DFT results

r²SCAN+rVV10 run on (110)-oriented germanium in which every top surface atom carries one H atom, etch step (*Ge)(*GeH)2GeF + HF(g) → (*Ge)(*GeH)GeF2 + *GeH2 (HF breaking the Ge-Ge chain bond), simulation cell of 1.36 nm² finished: length of the newly formed Ge–F bond in the product = 1.76 Å, length of the newly formed Ge–H bond in the product = 1.53 Å
r²SCAN+rVV10 run on 2×1-reconstructed Si0.5Ge0.5(100) surface, one H per dimer atom, etch step (*Si)2(*SiH)GeH + F2(g) → (*Si)2GeHF + *SiHF (F2 breaking the Ge-Si dimer bond), initial first coordination shell of one Ge: H at 1.54 Å and Si at 2.40, 2.41, 2.44 Å, in-plane cell area 1.22 nm² (remark: one random arrangement of the alloy) finished: length of the newly formed Ge-F bond in the product = 1.77 Å, length of the newly formed Si-F bond in the product = 1.60 Å